| Formula | Space group | Functional | Volume [Å^3/atom] |
|---|---|---|---|
| CaV₂O₅ | Pmmn, #59 | r²SCAN+U | 12 |